Q: What does WC give for La2Ni4InSi3 [P-4m2]?
A: The density of states within about 0.2 eV of the Fermi energy is 0.711 states/eV per atom.